{"formula": "In3GaNAs3", "sg": "Cm", "case": "(010) surface, 10.1 Å film", "xc": "DFT (r2SCAN)", "ionization potential [eV]": 5.16}